Within r2SCAN on r2SCAN+rVV10 geometries, an I atom (in HI2OTi; bonded to Ti; accepting an H bond from O; one of 2 alike) of the adsorbed product of the step O-TiI3* + H2O → O-TiI2(OH)* + HI (earlier: TiI4 binds at O-H and loses I as HI) on hydroxylated anatase TiO$_2$(001) at a terminal OH coverage of 4.7 nm⁻² (adsorbed at a surface density of 0.78 × 10¹⁴ per cm²) (remark: the real surface's full reconstruction is left out; the product may have lower forms) is found to have a Bader effective charge of iodine in the ground state of -0.50 e, a q$_{Bader}$(I) with the core hole (hole charge included) of 0.13 e and an adsorbate's uptake of Bader electrons in response to core ionisation (overstates the charge transfer) of 0.27.